Simulation summary

1. orthorhombic Nb$_2$TiVS$_2$O$_6$ [Amm2, No. 38]: AM05 density of states within about 0.4 eV of the Fermi level 0.419 states/eV per atom, spin polarisation near the Fermi level 73.17 %, largest spin moment on one atom 1.729 μB
2. TaMo3Se6Te2 [P1]: MGGAC density of states within about 0.4 eV of the Fermi level 0.350 states/eV per atom
3. tetrataenite (NiFe), Re$_{Ni}$ defect, substitution level 1/16: r²SCAN (remark: doubtful) density of states within about 0.4 eV of the Fermi level 0.657 states/eV per atom, spin polarisation near the Fermi level -46.29 %, net spin moment of the cell 53.56 μB, largest spin moment on one atom 2.940 μB
4. hexagonal WMoRu$_3$Co$_3$ [P$\bar{6}$m2, No. 187], Fe$_{Ru}$ defect, substitution level 1/9: WC density of states within about 0.4 eV of the Fermi level 0.984 states/eV per atom
5. monoclinic Zr$_8$C$_4$O$_3$ [C2/m, No. 12], neutral H$_{i}$ defect, supercell size: 30 atoms: PBEsol density of states within about 0.4 eV of the Fermi level 0.349 states/eV per atom
6. Hf2Zr3N5 [I4/mmm], neutral Hf vacancy, 50-atom cell: PBEsol density of states within about 0.4 eV of the Fermi level 0.264 states/eV per atom
7. trigonal Sr$_2$NiCu$_3$Si$_2$ [P3m1, No. 156]: PBEsol density of states within about 0.4 eV of the Fermi level 0.422 states/eV per atom
8. ScTiPd6 [P4/mmm], Au substituting for Pd (next to 8 Pd and 4 Ti), 1 in 24: PBEsol (remark: doubtful) density of states within about 0.4 eV of the Fermi level 0.476 states/eV per atom
9. tetragonal WMo$_4$Rh$_5$ [P4/mmm, No. 123], Hf$_{Mo}$ defect (site 2 of 2), with 25% hafnium: r²SCAN density of states within about 0.4 eV of the Fermi level 0.651 states/eV per atom
10. orthorhombic Ca$_2$IrNi$_4$Sb$_3$ [C222, No. 21]: vdW-DF-cx density of states within about 0.4 eV of the Fermi level 0.856 states/eV per atom
11. La3Co3Ni3As5P [P1], middle pair: r²SCAN density of states within about 0.4 eV of the Fermi level 0.565 states/eV per atom
12. CaCo2SiP [I4mm], neutral Co-on-Si antisite, 25-atom cell: vdW-DF-cx density of states within about 0.4 eV of the Fermi level 0.686 states/eV per atom
13. hexagonal Ti$_2$RhPtGa$_2$ [P$\bar{6}$m2, No. 187]: LDA+SOC density of states within about 0.4 eV of the Fermi level 0.643 states/eV per atom
14. tetragonal Ba$_2$SrGa [P4/mmm, No. 123]: BEEF-vdW density of states within about 0.4 eV of the Fermi level 1.069 states/eV per atom
15. triclinic Fe$_2$Co$_5$PtNi$_4$ [P$\bar{1}$, No. 2]: r²SCAN density of states within about 0.4 eV of the Fermi level 0.839 states/eV per atom, spin polarisation near the Fermi level -66.85 %, largest spin moment on one atom 3.079 μB, energy of mixing from FePt3Ni2 and FeCo3Ni2 in the P-1 structure 0.094 meV/atom
16. famatinite Cu$_3$SbS$_4$, Fe$_{Cu}$ defect (site 1 of 2), substitution level 1/12: PBEsol density of states within about 0.4 eV of the Fermi level 0.388 states/eV per atom, spin polarisation near the Fermi level 0.24 %, net spin moment of the cell 2.564 μB, largest spin moment on one atom 2.189 μB
17. hexagonal YMnC$_2$ [P6$_3$/mmc, No. 194]: AM05 density of states within about 0.4 eV of the Fermi level 0.465 states/eV per atom, spin polarisation near the Fermi level 8.80 %, largest spin moment on one atom 2.220 μB
18. orthorhombic Co$_3$NiAu$_2$Cu$_2$N$_2$ [Fmmm, No. 69]: TASK density of states within about 0.4 eV of the Fermi level 0.473 states/eV per atom, spin polarisation near the Fermi level -55.84 %, largest spin moment on one atom 1.773 μB
19. tetragonal Co$_2$HfSi$_2$ [I4/mmm, No. 139], Na$_{Hf}$ defect, substitution level 1/5: PBEsol density of states within about 0.4 eV of the Fermi level 0.514 states/eV per atom
20. orthorhombic Hf$_3$PdNiSi$_3$ [Amm2, No. 38]: LDA density of states within about 0.4 eV of the Fermi level 0.435 states/eV per atom
21. Ba4Mg3Ag [P4/mmm], Pb substituting for Mg (14-fold site), 1 in 12: r²SCAN density of states within about 0.4 eV of the Fermi level 0.867 states/eV per atom
22. monoclinic Ca$_3$Pd$_2$Au$_7$ [C2/m, No. 12]: BEEF-vdW density of states within about 0.4 eV of the Fermi level 0.380 states/eV per atom
23. trigonal Y$_2$HfN$_3$ [P$\bar{3}$m1, No. 164], neutral C$_{i}$ defect, supercell size: 24 atoms: PBEsol density of states within about 0.4 eV of the Fermi level 0.159 states/eV per atom
24. TaNb2Rh3 [P4/mmm], neutral Ta vacancy, 24-atom cell: r²SCAN density of states within about 0.4 eV of the Fermi level 0.724 states/eV per atom